wurtzite GaN [P63mc], Mn on Ga's site next to a vacancy of Ga, charge -3, spin 2, about Cs symmetry, nucleus: Ga with 4 N at 1.85 to 1.99 Å, 3.11 Å from the atom with the most spin, mean of 2 alike by DD-PBE0 on HSE06 geometries (remark: may be spin-contaminated) => C_Q(⁶⁹Ga) -32.6 MHz, Voronoi spin population of the atom 0.008 electrons